Computed values

an O vacancy near the interface of orthorhombic Hf0.5Zr0.5O2(100) on amorphous SiO2, 0.7 Å into the amorphous SiO2 from interface 2, at a site bonded to 1 Hf + 1 Si | HISS (remark: one site in one model; shallow levels aren't counted; includes a wider rearrangement of the stack; probably a metastable form) | preferred charge state with E$_{F}$ at the top of the valence band of orthorhombic Hf$_{0.5}$Zr$_{0.5}$O$_{2}$ 2 e